First-principles data

Formula	Space group	Case	Functional	Formation energy E_f [eV]
K3NaP2O6F2	P-3m1	neutral K vacancy (6-fold site), 28-atom cell, from the pure elements	MACE-MPA-0 (machine-learned potential)	4.01